First-principles data

* Nb3W3PtAl (R3): r2SCAN+rVV10 (remark: doubtful: it includes the strain energy of another functional's geometry) energy of mixing from W6PtAl and Nb6PtAl in the Pm-3 structure 55.69 meV/atom